First-principles data

Task: estimate the r2SCAN meta-GGA result for the scandium nickel silicide Sc3Ni3Si [C2/m, #12].
Answer: ΔHf -0.58 eV per atom

Q: What does r2SCAN meta-GGA give for Nb2WMo8 [C2/m]?
A: The ΔHf is -0.06 eV per atom.